Relaxed structures from a DFT study of NO adsorbed on Ru(0001) precovered with 2.5 acac per nm²

They can include metastable forms and reference structures, such as a clean host or a free molecule. Learned potentials proposed many of the starting structures, and made any amorphous part.

A slab (C20H28NO9Ru100), relaxed in rev-vdW-DF2 with the first 50 atoms held:
158
Lattice="13.5531 0 0 -6.7765 11.7373 0 0 0 25" pbc="T T F"
Ru 0 1.565 6
Ru 2.711 1.565 6
Ru 5.421 1.565 6
Ru 8.132 1.565 6
Ru 10.842 1.565 6
Ru -1.355 3.912 6
Ru 1.355 3.912 6
Ru 4.066 3.912 6
Ru 6.777 3.912 6
Ru 9.487 3.912 6
Ru -2.711 6.26 6
Ru 0 6.26 6
Ru 2.711 6.26 6
Ru 5.421 6.26 6
Ru 8.132 6.26 6
Ru -4.066 8.607 6
Ru -1.355 8.607 6
Ru 1.355 8.607 6
Ru 4.066 8.607 6
Ru 6.776 8.607 6
Ru -5.421 10.955 6
Ru -2.711 10.955 6
Ru 0 10.955 6
Ru 2.711 10.955 6
Ru 5.421 10.955 6
Ru 1.355 0.782 8.138
Ru 4.066 0.782 8.138
Ru 6.777 0.782 8.138
Ru 9.487 0.782 8.138
Ru 12.198 0.782 8.138
Ru 0 3.13 8.138
Ru 2.711 3.13 8.138
Ru 5.421 3.13 8.138
Ru 8.132 3.13 8.138
Ru 10.843 3.13 8.138
Ru -1.355 5.477 8.138
Ru 1.355 5.477 8.138
Ru 4.066 5.477 8.138
Ru 6.777 5.477 8.138
Ru 9.487 5.477 8.138
Ru -2.711 7.825 8.138
Ru 0 7.825 8.138
Ru 2.711 7.825 8.138
Ru 5.421 7.825 8.138
Ru 8.132 7.825 8.138
Ru -4.066 10.172 8.138
Ru -1.355 10.172 8.138
Ru 1.355 10.172 8.138
Ru 4.066 10.172 8.138
Ru 6.777 10.172 8.138
Ru 5.429 1.567 10.246
Ru -2.696 10.945 10.243
Ru -0.003 1.567 10.259
Ru 2.718 1.573 10.261
Ru 8.127 1.568 10.271
Ru 10.842 1.563 10.27
Ru -1.361 3.909 10.274
Ru 1.364 3.914 10.289
Ru 4.042 3.919 10.266
Ru 6.782 3.91 10.277
Ru 9.488 3.91 10.3
Ru -2.72 6.26 10.284
Ru -0.002 6.267 10.286
Ru 2.703 6.268 10.274
Ru 5.412 6.27 10.271
Ru 8.13 6.263 10.274
Ru -4.076 8.606 10.281
Ru -1.35 8.611 10.287
Ru 1.355 8.593 10.28
Ru 4.066 8.606 10.289
Ru 6.776 8.61 10.293
Ru -5.429 10.95 10.266
Ru -0.012 10.963 10.284
Ru 2.721 10.956 10.264
Ru 5.423 10.951 10.256
Ru 1.346 0.784 12.282
Ru 0.012 3.105 12.297
Ru 5.411 3.171 12.295
Ru 6.741 5.436 12.319
Ru 1.368 5.465 12.346
Ru 4.114 5.477 12.314
Ru -2.719 7.837 12.335
Ru 0.016 7.833 12.339
Ru 5.414 7.816 12.323
Ru -4.063 10.193 12.306
Ru 1.379 10.178 12.332
Ru 4.074 10.184 12.304
Ru 4.062 0.807 12.379
Ru 6.761 0.789 12.38
Ru 9.479 0.767 12.355
Ru 12.164 0.783 12.444
Ru 2.728 3.093 12.388
Ru 8.11 3.143 12.4
Ru 10.883 3.097 12.372
Ru -1.346 5.452 12.36
Ru 9.445 5.454 12.399
Ru 2.748 7.829 12.447
Ru 8.112 7.825 12.369
Ru -1.375 10.216 12.374
Ru 6.755 10.199 12.389
N 8.139 1.548 13.672
H -0.667 5.511 14.116
C 3.16 0.121 14.234
H 1.027 10.558 14.286
C 3.82 1.492 14.411
C 12.105 1.733 14.431
O 2.999 2.555 14.378
O 11.166 2.7 14.382
O -2.717 7.64 14.366
O 0.279 7.89 14.366
H 2.084 0.205 14.493
C 11.627 0.317 14.489
O 1.599 5.395 14.462
C -2.78 6.336 14.457
O 8.046 7.562 14.461
C 1.5 8.379 14.46
O -1.809 10.298 14.467
O 6.605 10.406 14.528
C 9.511 5.638 14.604
C 8.249 6.313 14.733
C 2.661 7.531 14.67
H 10.581 0.302 14.834
H 0.29 3.031 14.77
C -2.971 10.681 14.825
O 8.199 1.504 14.916
C -1.538 5.607 14.873
H 6.179 5.732 14.918
C 1.567 9.806 14.945
H 9.565 4.629 15.022
C 2.514 6.124 14.962
H 3.518 8.015 15.146
H 2.585 10.16 15.137
C 5.681 11.023 15.123
C -0.213 2.146 15.206
H 5.541 2.542 15.159
H -1.746 4.601 15.249
H 0.533 1.344 15.275
H 5.638 0.783 15.393
C 4.954 1.64 15.396
C 7.135 5.593 15.452
H 7.335 4.522 15.583
H -0.995 6.246 15.587
H 3.685 4.48 15.668
H -4.551 9.515 15.662
H 0.952 9.877 15.861
C 3.388 5.485 16.003
C -3.627 10.015 15.999
H -0.525 2.434 16.229
H 4.262 6.1 16.248
H 4.531 1.768 16.41
H 7.028 6.071 16.444
H -2.956 9.258 16.421
C 5.43 10.68 16.565
H 4.38 10.372 16.702
H -3.904 10.766 16.757
H 2.783 5.358 16.919
H 6.097 9.873 16.891
H 5.574 11.571 17.199

A slab (C20H28NO9Ru100), relaxed in rev-vdW-DF2 with the first 50 atoms held:
158
Lattice="13.5531 0 0 -6.7765 11.7373 0 0 0 25" pbc="T T F"
Ru 0 1.565 6
Ru 2.711 1.565 6
Ru 5.421 1.565 6
Ru 8.132 1.565 6
Ru 10.842 1.565 6
Ru -1.355 3.912 6
Ru 1.355 3.912 6
Ru 4.066 3.912 6
Ru 6.777 3.912 6
Ru 9.487 3.912 6
Ru -2.711 6.26 6
Ru 0 6.26 6
Ru 2.711 6.26 6
Ru 5.421 6.26 6
Ru 8.132 6.26 6
Ru -4.066 8.607 6
Ru -1.355 8.607 6
Ru 1.355 8.607 6
Ru 4.066 8.607 6
Ru 6.776 8.607 6
Ru -5.421 10.955 6
Ru -2.711 10.955 6
Ru 0 10.955 6
Ru 2.711 10.955 6
Ru 5.421 10.955 6
Ru 1.355 0.782 8.138
Ru 4.066 0.782 8.138
Ru 6.777 0.782 8.138
Ru 9.487 0.782 8.138
Ru 12.198 0.782 8.138
Ru 0 3.13 8.138
Ru 2.711 3.13 8.138
Ru 5.421 3.13 8.138
Ru 8.132 3.13 8.138
Ru 10.843 3.13 8.138
Ru -1.355 5.477 8.138
Ru 1.355 5.477 8.138
Ru 4.066 5.477 8.138
Ru 6.777 5.477 8.138
Ru 9.487 5.477 8.138
Ru -2.711 7.825 8.138
Ru 0 7.825 8.138
Ru 2.711 7.825 8.138
Ru 5.421 7.825 8.138
Ru 8.132 7.825 8.138
Ru -4.066 10.172 8.138
Ru -1.355 10.172 8.138
Ru 1.355 10.172 8.138
Ru 4.066 10.172 8.138
Ru 6.777 10.172 8.138
Ru 5.418 6.235 10.248
Ru 4.056 8.616 10.247
Ru 6.794 8.606 10.248
Ru -0.007 1.577 10.283
Ru 2.704 1.571 10.25
Ru 5.431 1.572 10.301
Ru 8.124 1.572 10.291
Ru 10.834 1.568 10.28
Ru -1.366 3.907 10.305
Ru 1.358 3.91 10.288
Ru 4.068 3.901 10.285
Ru 6.776 3.903 10.284
Ru 9.484 3.907 10.283
Ru -2.71 6.263 10.253
Ru -0.002 6.253 10.269
Ru 2.709 6.266 10.262
Ru 8.124 6.257 10.277
Ru -4.065 8.62 10.282
Ru -1.357 8.609 10.253
Ru 1.367 8.616 10.287
Ru -2.717 10.947 10.271
Ru -0.001 10.947 10.27
Ru -5.445 10.952 10.281
Ru 2.692 10.954 10.29
Ru 5.423 10.958 10.264
Ru 1.364 0.775 12.309
Ru 4.05 0.774 12.297
Ru 6.777 0.758 12.331
Ru 12.21 0.799 12.336
Ru 2.731 3.107 12.332
Ru -1.349 5.517 12.342
Ru 1.364 5.469 12.307
Ru 4.044 5.508 12.341
Ru 9.501 5.525 12.311
Ru 0 7.764 12.311
Ru 5.456 7.806 12.288
Ru 8.14 7.789 12.329
Ru -4.125 10.18 12.331
Ru 4.112 10.171 12.311
Ru 9.444 0.786 12.361
Ru 8.169 3.119 12.394
Ru 10.816 3.149 12.446
Ru 0.021 3.154 12.364
Ru 6.803 5.535 12.407
Ru -2.735 7.835 12.364
Ru 2.739 7.814 12.409
Ru 1.309 10.139 12.378
Ru 6.7 10.132 12.373
Ru -1.377 10.182 12.377
Ru 5.399 3.123 12.458
N 6.85 3.939 13.655
O 2.594 0.107 14.016
O 5.28 9.806 14.07
O 3.759 2.702 14.204
O -0.875 7.202 14.152
H 9.367 0.239 14.275
C 5.091 8.421 14.305
O 12.075 0.966 14.37
C 11.019 1.754 14.446
O 3.907 5.734 14.359
C -1.933 8.047 14.404
O 0.787 9.823 14.374
O -0.022 3.401 14.474
C 3.638 8.125 14.468
C -1.665 9.499 14.505
C -0.464 10.286 14.516
H 6.821 0.687 14.583
C 11.152 3.197 14.649
C 3.132 6.801 14.573
C 9.753 1.09 14.933
O 6.954 3.909 14.898
H 1.316 5.668 14.858
H 3.021 8.915 14.918
H -2.524 10.036 14.92
H 8.942 1.795 15.149
C -1.099 3.681 15.075
H 7.069 8.114 15.118
C 2.187 0.391 15.24
H 10.302 3.655 15.164
H -3.209 6.474 15.178
C -0.539 11.66 15.155
H 5.21 0.29 15.269
C 1.862 6.512 15.323
H 1.202 7.386 15.378
C -2.905 7.501 15.435
C 6.022 7.881 15.369
H 7.048 11.197 15.356
C 3.517 2.511 15.459
H 5.92 6.79 15.451
H -3.813 8.118 15.485
H -5.148 10.118 15.718
H 10.013 0.51 15.838
C 2.643 1.506 15.933
C -5.524 11.143 15.863
H -0.873 5.569 16.016
H -0.054 11.613 16.148
H 4.081 4.437 16.165
H 5.326 3.218 16.319
C -0.985 4.513 16.319
H 2.132 6.182 16.344
H 5.782 8.342 16.348
C 4.242 3.382 16.433
H -2.428 7.494 16.434
H -0.072 4.228 16.861
H -5.669 11.338 16.933
H 2.367 1.563 16.986
H -1.864 4.422 16.969
H 3.941 3.18 17.468

A slab (C20H28NO9Ru100), relaxed in rev-vdW-DF2 with the first 50 atoms held:
158
Lattice="13.5531 0 0 -6.7765 11.7373 0 0 0 25" pbc="T T F"
Ru 0 1.565 6
Ru 2.711 1.565 6
Ru 5.421 1.565 6
Ru 8.132 1.565 6
Ru 10.842 1.565 6
Ru -1.355 3.912 6
Ru 1.355 3.912 6
Ru 4.066 3.912 6
Ru 6.777 3.912 6
Ru 9.487 3.912 6
Ru -2.711 6.26 6
Ru 0 6.26 6
Ru 2.711 6.26 6
Ru 5.421 6.26 6
Ru 8.132 6.26 6
Ru -4.066 8.607 6
Ru -1.355 8.607 6
Ru 1.355 8.607 6
Ru 4.066 8.607 6
Ru 6.776 8.607 6
Ru -5.421 10.955 6
Ru -2.711 10.955 6
Ru 0 10.955 6
Ru 2.711 10.955 6
Ru 5.421 10.955 6
Ru 1.355 0.782 8.138
Ru 4.066 0.782 8.138
Ru 6.777 0.782 8.138
Ru 9.487 0.782 8.138
Ru 12.198 0.782 8.138
Ru 0 3.13 8.138
Ru 2.711 3.13 8.138
Ru 5.421 3.13 8.138
Ru 8.132 3.13 8.138
Ru 10.843 3.13 8.138
Ru -1.355 5.477 8.138
Ru 1.355 5.477 8.138
Ru 4.066 5.477 8.138
Ru 6.777 5.477 8.138
Ru 9.487 5.477 8.138
Ru -2.711 7.825 8.138
Ru 0 7.825 8.138
Ru 2.711 7.825 8.138
Ru 5.421 7.825 8.138
Ru 8.132 7.825 8.138
Ru -4.066 10.172 8.138
Ru -1.355 10.172 8.138
Ru 1.355 10.172 8.138
Ru 4.066 10.172 8.138
Ru 6.777 10.172 8.138
Ru -2.715 10.947 10.249
Ru 0.003 1.561 10.258
Ru 2.712 1.567 10.26
Ru 5.417 1.569 10.264
Ru 8.13 1.576 10.274
Ru 10.85 1.565 10.267
Ru -1.357 3.913 10.269
Ru 1.353 3.913 10.278
Ru 4.07 3.917 10.259
Ru 6.772 3.907 10.294
Ru 9.492 3.908 10.292
Ru -2.714 6.261 10.285
Ru 0.004 6.269 10.289
Ru 2.709 6.265 10.277
Ru 5.414 6.269 10.273
Ru 8.133 6.261 10.286
Ru -4.078 8.611 10.29
Ru -1.35 8.607 10.283
Ru 1.36 8.589 10.274
Ru 4.068 8.605 10.29
Ru 6.784 8.609 10.289
Ru -5.418 10.957 10.276
Ru -0.005 10.956 10.269
Ru 2.725 10.953 10.257
Ru 5.429 10.952 10.256
Ru 1.366 0.806 12.301
Ru 9.488 0.765 12.348
Ru 0.034 3.091 12.297
Ru 2.688 3.118 12.297
Ru 1.374 5.448 12.34
Ru 4.096 5.478 12.307
Ru -2.7 7.836 12.339
Ru 0.026 7.843 12.347
Ru 5.415 7.836 12.318
Ru -1.351 10.201 12.308
Ru 1.381 10.169 12.316
Ru 4.08 10.186 12.302
Ru 4.087 0.806 12.406
Ru 6.792 0.769 12.364
Ru 12.171 0.787 12.44
Ru 5.368 3.128 12.39
Ru 8.132 3.128 12.385
Ru 10.883 3.098 12.368
Ru 9.472 5.444 12.386
Ru -1.336 5.453 12.368
Ru 6.746 5.457 12.36
Ru 8.117 7.821 12.363
Ru -4.05 10.213 12.375
Ru 6.757 10.206 12.385
Ru 2.752 7.83 12.47
N 8.158 1.545 13.669
H -0.642 5.484 14.119
C 4.924 0.165 14.32
H 6.189 5.475 14.322
C 4.258 1.542 14.425
C 12.049 1.706 14.441
O 5.06 2.62 14.392
O 11.12 2.68 14.381
O 8.079 7.537 14.416
O -2.692 7.626 14.377
O 0.367 7.897 14.373
C 1.626 8.33 14.445
H 1.191 10.504 14.406
C 11.581 0.287 14.465
O 1.695 5.297 14.455
C -2.746 6.324 14.479
O -3.668 10.326 14.457
O 6.562 10.378 14.51
C 9.553 5.609 14.574
C 8.262 6.25 14.554
H 5.97 0.262 14.655
C 2.754 7.438 14.678
H 10.529 0.257 14.794
O 8.165 1.491 14.914
H 0.201 2.994 14.868
C -1.502 5.598 14.892
C -2.539 10.737 14.882
H 9.597 4.596 14.985
C 7.082 5.446 15.032
C 2.616 6.032 14.951
C 1.751 9.731 15.004
H 3.621 7.908 15.15
H 2.791 10.057 15.11
C 5.642 10.995 15.105
H 2.517 2.572 15.17
H 0.446 1.275 15.287
C -0.293 2.084 15.259
H 7.31 4.397 15.259
H -1.71 4.597 15.279
H 2.472 0.796 15.409
C 3.119 1.682 15.407
H 4.084 4.542 15.461
H -0.943 6.239 15.592
H -1.26 9.254 15.699
C 3.537 5.373 15.941
H 6.666 5.957 15.918
H 1.247 9.759 15.988
C -1.944 10.039 16.069
H -0.622 2.312 16.292
H 3.544 1.82 16.42
H 4.247 6.08 16.387
H -2.739 9.535 16.634
C 5.413 10.673 16.555
H 2.922 4.926 16.74
H 4.352 10.44 16.738
H -1.379 10.734 16.707
H 6.044 9.83 16.864
H 5.645 11.556 17.174

A slab (C20H28NO9Ru100), relaxed in rev-vdW-DF2 with the first 50 atoms held:
158
Lattice="13.5531 0 0 -6.7765 11.7373 0 0 0 25" pbc="T T F"
Ru 0 1.565 6
Ru 2.711 1.565 6
Ru 5.421 1.565 6
Ru 8.132 1.565 6
Ru 10.842 1.565 6
Ru -1.355 3.912 6
Ru 1.355 3.912 6
Ru 4.066 3.912 6
Ru 6.777 3.912 6
Ru 9.487 3.912 6
Ru -2.711 6.26 6
Ru 0 6.26 6
Ru 2.711 6.26 6
Ru 5.421 6.26 6
Ru 8.132 6.26 6
Ru -4.066 8.607 6
Ru -1.355 8.607 6
Ru 1.355 8.607 6
Ru 4.066 8.607 6
Ru 6.776 8.607 6
Ru -5.421 10.955 6
Ru -2.711 10.955 6
Ru 0 10.955 6
Ru 2.711 10.955 6
Ru 5.421 10.955 6
Ru 1.355 0.782 8.138
Ru 4.066 0.782 8.138
Ru 6.777 0.782 8.138
Ru 9.487 0.782 8.138
Ru 12.198 0.782 8.138
Ru 0 3.13 8.138
Ru 2.711 3.13 8.138
Ru 5.421 3.13 8.138
Ru 8.132 3.13 8.138
Ru 10.843 3.13 8.138
Ru -1.355 5.477 8.138
Ru 1.355 5.477 8.138
Ru 4.066 5.477 8.138
Ru 6.777 5.477 8.138
Ru 9.487 5.477 8.138
Ru -2.711 7.825 8.138
Ru 0 7.825 8.138
Ru 2.711 7.825 8.138
Ru 5.421 7.825 8.138
Ru 8.132 7.825 8.138
Ru -4.066 10.172 8.138
Ru -1.355 10.172 8.138
Ru 1.355 10.172 8.138
Ru 4.066 10.172 8.138
Ru 6.777 10.172 8.138
Ru 5.416 6.238 10.245
Ru 4.05 8.618 10.25
Ru 6.797 8.611 10.249
Ru -0.014 1.567 10.272
Ru 2.708 1.567 10.275
Ru 5.427 1.563 10.279
Ru 8.134 1.564 10.273
Ru 10.847 1.563 10.251
Ru -1.359 3.916 10.252
Ru 1.349 3.914 10.275
Ru 4.067 3.902 10.282
Ru 6.773 3.905 10.278
Ru 9.484 3.918 10.27
Ru -2.719 6.264 10.274
Ru 0.009 6.271 10.279
Ru 2.708 6.265 10.256
Ru 8.135 6.26 10.285
Ru -4.064 8.613 10.287
Ru -1.357 8.598 10.277
Ru 1.364 8.606 10.296
Ru -2.715 10.947 10.288
Ru -0.004 10.941 10.274
Ru -5.427 10.962 10.296
Ru 2.699 10.963 10.277
Ru 5.424 10.96 10.273
Ru 4.063 0.793 12.326
Ru 9.492 0.797 12.309
Ru -0.008 3.175 12.299
Ru -1.315 5.458 12.294
Ru 1.325 5.467 12.309
Ru 4.049 5.495 12.336
Ru 5.45 7.812 12.271
Ru 8.116 7.8 12.314
Ru 1.409 10.175 12.332
Ru 4.097 10.194 12.34
Ru 6.789 0.744 12.367
Ru 1.319 0.811 12.378
Ru 12.168 0.838 12.379
Ru 5.414 3.123 12.376
Ru 8.126 3.121 12.369
Ru 2.686 3.16 12.368
Ru 10.815 3.158 12.419
Ru 6.785 5.53 12.396
Ru 9.52 5.481 12.397
Ru -2.739 7.812 12.373
Ru 0.018 7.82 12.357
Ru 2.747 7.822 12.441
Ru 6.704 10.149 12.356
Ru -4.119 10.175 12.369
Ru -1.35 10.158 12.362
N 6.765 3.923 13.655
O 5.295 9.769 14.091
H 3.101 3.717 14.171
H -2.877 7.245 14.242
C 5.141 8.373 14.292
O 3.83 0.923 14.37
C 2.647 1.497 14.409
C 10.103 2.598 14.39
C 10.721 3.987 14.423
O 9.882 5.032 14.395
O 4.041 5.669 14.377
O -0.171 8.059 14.41
O 6.785 0.551 14.451
O 11.868 0.971 14.502
C 3.702 8.037 14.495
C -1.259 8.795 14.52
O -4.493 10.231 14.494
C -1.211 10.235 14.547
C 1.419 0.721 14.565
C 3.251 6.698 14.648
H 9.051 2.659 14.716
C 0.017 11.01 14.664
H -2.123 10.777 14.815
C 2.636 2.926 14.869
O 6.753 3.91 14.891
H 0.595 1.272 15.026
C 10.843 1.508 15.021
H -1.084 5.134 14.993
H 1.416 5.597 14.981
C -2.486 8.053 14.96
H 3.111 8.802 15.01
H 2.15 10.816 14.984
C -5.238 11.096 15.04
H 7.148 8.072 15.055
H 1.65 3.279 15.187
H -3.319 8.697 15.248
H -0.911 3.378 15.265
C -1.618 4.22 15.303
H 6.033 6.706 15.332
C 6.109 7.802 15.307
C 1.201 10.488 15.437
C 2.044 6.357 15.481
H 1.177 9.4 15.545
H 3.377 3.02 15.684
H 1.413 7.224 15.694
H -2.195 7.384 15.789
H 6.48 10.67 15.986
H -1.959 4.366 16.346
H 5.877 8.192 16.318
C -6.006 10.723 16.269
C 10.466 1.087 16.412
H 2.41 5.916 16.426
H 1.132 10.956 16.437
H 10.754 0.043 16.596
H 9.393 1.233 16.593
H 7.866 9.747 16.651
H -5.901 11.498 17.043
H 11.012 1.729 17.127
